DFT-r2SCAN predicts that Al8Fe4Zr (I4/mmm) has a V/N of 14.1 Å^3/atom.
DFT-r2SCAN gives Pd13Ni2 (P-1) a V/N of 14.5 Å^3/atom.
r²SCAN+rVV10 gives ScAs3Se6 (R3) a V/N of 29.3 Å^3/atom.
DFT-r2SCAN predicts that Cu3ZrO4 (P1) has a V/N of 11.0 Å^3/atom.
DFT-r2SCAN predicts that Al3NiSiN5 (P21) has a V/N of 10.3 Å^3/atom.
r²SCAN+rVV10 gives W2TiCoS6 (P63) a V/N of 16.3 Å^3/atom.
DFT-r2SCAN gives Fe3ErN4 (P4/mmm) a V/N of 11.7 Å^3/atom.
DFT-r2SCAN predicts that YGa3Ge (C2/m) has a V/N of 19.6 Å^3/atom.
DFT-PBEsol gives MgSi5 (Cmcm) a V/N of 20.2 Å^3/atom.
r²SCAN+rVV10 predicts that GaCu5O3S (P21/c) has a V/N of 12.6 Å^3/atom.
r²SCAN+rVV10 predicts that Rb6S5F2 (P1) has a V/N of 28.2 Å^3/atom.
DFT-r2SCAN gives Be2VMg (P21/m) a V/N of 13.0 Å^3/atom.
DFT-r2SCAN gives ZrMg3O5 (P21/c) a V/N of 10.6 Å^3/atom.
DFT-r2SCAN predicts that PdB (C2/m) has a V/N of 10.7 Å^3/atom.
DFT-r2SCAN gives VCoRhSn (F-43m) a V/N of 14.5 Å^3/atom.
DFT-r2SCAN gives GaBeMn4B4 (Pmmm) a V/N of 9.2 Å^3/atom.